DFT results

- rutile-type tantalum(IV) oxide: GGA-PBE density of states N(E) averaged over approximately E_F ± 0.2 eV 0.407 states/eV per atom
- B32 sodium thallide, +3% biaxial strain in the (110) plane, other dimensions held: r2SCAN meta-GGA density of states N(E) averaged over approximately E_F ± 0.2 eV 0.383 states/eV per atom, average v_F 6.340 10⁵ m/s
- Pt2CuIn [#123]: GGA-PBEsol density of states N(E) averaged over approximately E_F ± 0.2 eV 0.268 states/eV per atom, average v_F 6.263 10⁵ m/s, directionally averaged bare plasma frequency 5.034 eV, ω_p (basal plane) 4.463 eV, Drude plasma frequency for light polarized along c 6.016 eV, ρ_0λ averaged over transport directions 15.52 10⁻¹⁶ Ω m²
- Y3ScCu4 [#229], -0.5% biaxial strain in the (111) plane: r2SCAN meta-GGA density of states N(E) averaged over approximately E_F ± 0.2 eV 0.593 states/eV per atom, strain energy E_s 0.438 meV per atom, ⟨σ_∥⟩ (tension positive) -0.714 GPa
- KBTe2 [#8], at 5 GPa: RPBE density of states N(E) averaged over approximately E_F ± 0.2 eV 0.320 states/eV per atom, average v_F 5.413 10⁵ m/s
- Au3Pd4Sn2 [#164]: GGA-PBEsol (remark: doubtful) density of states N(E) averaged over approximately E_F ± 0.2 eV 0.712 states/eV per atom
- HfN [P63/mmc], +3.6% uniaxial strain along [0001]: r2SCAN meta-GGA density of states N(E) averaged over approximately E_F ± 0.2 eV 0.290 states/eV per atom, strain energy E_s 24.03 meV per atom, stress along the uniaxial loading direction (positive for tension) 18.04 GPa
- Sc2Pd3Al3 [#115], +2.25% biaxial strain in the (001) plane: GGA-PBE density of states N(E) averaged over approximately E_F ± 0.2 eV 0.782 states/eV per atom
- InB3N4 [#187]: r2SCAN+rVV10 density of states N(E) averaged over approximately E_F ± 0.2 eV 0.081 states/eV per atom
- TiNb2N3 [#139], +1% uniaxial strain along [110]: GGA-PBE density of states N(E) averaged over approximately E_F ± 0.2 eV 0.481 states/eV per atom, strain energy E_s 1.901 meV per atom, stress along the uniaxial loading direction (positive for tension) 5.924 GPa
- CoNiSi4 [#123], +1.5% uniaxial strain along [001]: r2SCAN meta-GGA density of states N(E) averaged over approximately E_F ± 0.2 eV 0.185 states/eV per atom
- SnGe3 [P3m1]: DFT-LDA density of states N(E) averaged over approximately E_F ± 0.2 eV 0.181 states/eV per atom
- Cu (copper): GGA-PBEsol density of states N(E) averaged over approximately E_F ± 0.2 eV 0.285 states/eV per atom, average v_F 11.33 10⁵ m/s, E − E_bcc -37.83 meV per atom
- Zn2Ge [#227]: GGA-PBEsol density of states N(E) averaged over approximately E_F ± 0.2 eV 0.316 states/eV per atom
- Nb2CSi [R-3m]: GGA-PBE density of states N(E) averaged over approximately E_F ± 0.2 eV 0.682 states/eV per atom, average v_F 4.702 10⁵ m/s
- NbWSSe3 [#156]: GFN1-xTB (tight binding) density of states N(E) averaged over approximately E_F ± 0.2 eV 0.783 states/eV per atom, modulus of rigidity (Hill average) 14.66 GPa, Young's modulus E in the Hill approximation 40.23 GPa, elastic tensor component C11 112.9 GPa, elastic tensor component C12 38.89 GPa, elastic tensor component C13 18.81 GPa
- CuSb2GaSe5 [P3m1]: r2SCAN+D3(BJ) density of states N(E) averaged over approximately E_F ± 0.2 eV 0.191 states/eV per atom
- RhCu [#194]: GGA-PBEsol density of states N(E) averaged over approximately E_F ± 0.2 eV 1.491 states/eV per atom, average v_F 2.737 10⁵ m/s
- CaMnSe3 [I4/m], +0.75% biaxial strain in the (110) plane: GGA-PBE (remark: not the ground state; doubtful: the cell's symmetry or starting geometry may have kept it from a lower structure) density of states N(E) averaged over approximately E_F ± 0.2 eV 0.330 states/eV per atom, maximum site-projected spin moment 2.996 μ_B, strain energy E_s 0.752 meV per atom
- HfSi2 (hafnium disilicide) [#70]: DFT-LDA density of states N(E) averaged over approximately E_F ± 0.2 eV 0.304 states/eV per atom
- Y2PdInSn4 [#123]: TPSS density of states N(E) averaged over approximately E_F ± 0.2 eV 0.474 states/eV per atom
- CoCu [#65]: GGA-PBEsol density of states N(E) averaged over approximately E_F ± 0.2 eV 1.020 states/eV per atom, average v_F 3.269 10⁵ m/s, spin polarisation of the electronic states near the Fermi level -66.78 %, maximum site-projected spin moment 1.550 μ_B
- CrBiMoSb3 [Pm], +1.2% uniaxial strain along [100]: GGA-PBEsol density of states N(E) averaged over approximately E_F ± 0.2 eV 0.847 states/eV per atom, spin polarisation of the electronic states near the Fermi level -25.49 %, maximum site-projected spin moment 2.607 μ_B, strain energy E_s 1.029 meV per atom, stress along the uniaxial loading direction (positive for tension) 1.166 GPa
- TaTi3Si4 [#47], at 1.5 GPa: r2SCAN meta-GGA density of states N(E) averaged over approximately E_F ± 0.2 eV 0.538 states/eV per atom
- PtNiRuSi6 [Imm2]: revPBE density of states N(E) averaged over approximately E_F ± 0.2 eV 0.243 states/eV per atom
- LaNi2Si [#166]: GGA-PBEsol density of states N(E) averaged over approximately E_F ± 0.2 eV 0.706 states/eV per atom, average v_F 4.259 10⁵ m/s
- In4P3N [P-43m]: DFT-LDA (remark: doubtful) density of states N(E) averaged over approximately E_F ± 0.2 eV 0.037 states/eV per atom
- RuCoPtNi [P4mm]: GGA-PBE density of states N(E) averaged over approximately E_F ± 0.2 eV 1.425 states/eV per atom, average v_F 2.565 10⁵ m/s, maximum site-projected spin moment 0.000 μ_B
- PbGe3 [#156], on the lattice of SnGe3: rSCAN density of states N(E) averaged over approximately E_F ± 0.2 eV 0.130 states/eV per atom
- Ga3PNSb [#8]: DFT-LDA density of states N(E) averaged over approximately E_F ± 0.2 eV 0.122 states/eV per atom
- Ca2FeNbO6 [#38]: GGA-PBE density of states N(E) averaged over approximately E_F ± 0.2 eV 0.273 states/eV per atom, spin polarisation of the electronic states near the Fermi level -45.86 %, maximum site-projected spin moment 3.075 μ_B
- HfZrGa [#46]: DFT-LDA density of states N(E) averaged over approximately E_F ± 0.2 eV 0.896 states/eV per atom